formula; symmetry; system; functional; remark; result
low-density non-crystalline InGaZnO4 (mass density 5.53 g/cm³); -; "O atom (bonded to 3 Ga; 2.80 Å from the defect) at an O vacancy (charge 0; the missing O was bonded to 2 Ga and 2 Zn; nearest metals Ga at 1.2 Å, Zn at 1.8 Å, Zn at 1.9 Å, Ga at 2.6 Å and Ga at 2.9 Å)"; DFT (r2SCAN); "not checked against measurements; a learned potential made the glass; with the core hole its sign may differ"; "initial-state O 1s core-level binding energy shift relative to the O average in the defect-free film 0.69 eV; change in the atom's initial-state O 1s binding energy on introducing the defect 0.26 eV"
F on O's site in amorphous In-Zn oxide (In:Zn = 1:5); -; charge -1, as a fluoride ion, with two electrons trapped near it, with F bonded to Zn at 2.00 Å, Zn at 2.00 Å, Zn at 2.37 Å, Zn at 2.40 Å; DFT (r2SCAN); "a learned potential made the glass; in a larger cell the conduction band may take its electrons"; "highest defect-mode frequency in the harmonic, fixed-host approximation 365 cm^-1; Bader partial charge on that fluorine -0.80 e"
GaN (P63mc) at a doping level of 1.2×10²¹ cm⁻³ (2.78% substitution of Ga by Sn); -; periodic array of neutral dopants, at the undoped r2SCAN lattice, no spin-orbit coupling; LAK on r2SCAN geometries; not checked against measurements; free-electron count per dopant 1
AlN (10-10) surface, NH2:Al = 1:1 and H:N = 1:1 in the top layer, NH2 on Al and H on N; -; "reaction N-AlEt2* + NH3 + NH3 → N-AlEt(NH2)* + C2H6 + NH3 (co-reactant's ligand exchange; following N-H* + AlEt3 → N-AlEt2* + C2H6; the grafted Al is bonded to one N and one NH2 of the surface), 0.93 nm² cell"; r2SCAN+rVV10; -; "Bader atomic charge Q(Al) of the reacting atom in the transition-state structure 2.47 e; Bader atomic charge Q(C) of the reacting atom in the transition-state structure -0.50 e"
isolated neutral Be–Sn atom pair; -; lowest electronic state found, classical scattering by the repulsive part of the potential, by centre-of-mass energy; scalar-relativistic MP2; not checked against measurements; "transport cross section at 100 eV 2.48 Å²; transport cross section at 300 eV 1.35 Å²; transport cross section at 1000 eV 0.591 Å²; transport cross section at 3000 eV 0.245 Å²"
adsorbed layer of B atoms on Mo(111); -; 1.2 nm² cell; optB88-vdW//rev-vdW-DF2; -; "E_form per adsorbate (mean, 0.8 nm⁻², reference states BH3(g), H2(g)) -1.03 eV; E_form per adsorbate (mean, 2.5 nm⁻², reference states BH3(g), H2(g)) -1.73 eV; E_form per adsorbate (mean, 8.3 nm⁻², reference states BH3(g), H2(g)) -1.61 eV; E_form per adsorbate (mean, 11.6 nm⁻², reference states BH3(g), H2(g)) -1.59 eV; E_form per adsorbate (mean, 17.5 nm⁻², reference states BH3(g), H2(g)) -1.49 eV; E_form per adsorbate (mean, 23.3 nm⁻², reference states BH3(g), H2(g)) -1.43 eV"
MoSi2; I4/mmm; Ir(Mo); r2SCAN + defect scattering theory; "not checked against measurements; only the initial slope, as a whole at.% may add far less; may not be converged with the cell's size"; "direction-averaged residual resistivity per atomic percent in the dilute limit 170 μΩ cm per at.%; specific residual resistivity along the a axis (dilute limit) 186 μΩ cm per at.%; Δρ_0,c per at.% in the dilute limit 137 μΩ cm per at.%"
Ce-doped polar orthorhombic Hf0.5Zr0.5O2 (Pca2₁) with Ce on 6.25% of cation sites; -; (001) film at 0% biaxial strain, one quasi-random Hf15Zr15Ce2O64 cell, single domain, axis 1 the long one and 3 along the polarization as counted from fluorite; DFT-PBEsol; not checked against measurements; "e33 -1.51 C/m2; e31 -1.49 C/m2; e32 -1.59 C/m2; e15 -0.20 C/m2; e24 0.72 C/m2"